Simulation summary

| crystal | space group | functional | E_mix (ref. BP and BSb, both F-43m) [meV/atom] |
|---|---|---|---|
| B4Sb3P | P-43m | PBE+D3(BJ) | 86.72 |